Computed values

| formula | symmetry | theory | mean atomic volume [Å^3/atom] |
|---|---|---|---|
| K8MnGa4Al3O16(OH)4 | No. 1 | r2SCAN | 14 |
| cubic caesium tin bromide | - | r2SCAN | 40 |
| SrGeIrO6 | No. 149 | r2SCAN | 13 |
| BaSrZrO4 | No. 12 | r2SCAN | 16 |